DFT results

substitutional Ir at a site 4.1 Å below the Cu(111) surface
functional: rev-vdW-DF2
perpendicular height of iridium measured from the outermost atoms of the clean surface: -4.11 Å
Ir offset from the lattice site: 0.04 Å
d$_{min}$(Ir–Cu): 2.58 Å
Bader charge on Ir: -0.57 e
max. host atom displacement: 0.06 Å

gaseous (1,5-cyclooctadiene)(ethylcyclopentadienyl)iridium (Ir(EtCp)(cod)), C atom (bonded to 2 H and 2 C; C-C 1.53 Å; one of 4 alike), isolated molecule
functional: PBEsol ΔSCF on r2SCAN+rVV10 geometries
remark: its lab check passed, but lacked some of these elements
E$_{B}$(C 1s) (E$_{vac}$ = 0, calibrated to one experimental line): 289.89 eV
C 1s XPS peak shift in binding energy, referenced to C with 4 bonded H neighbours in CH$_{4}$ vapour: -0.95 eV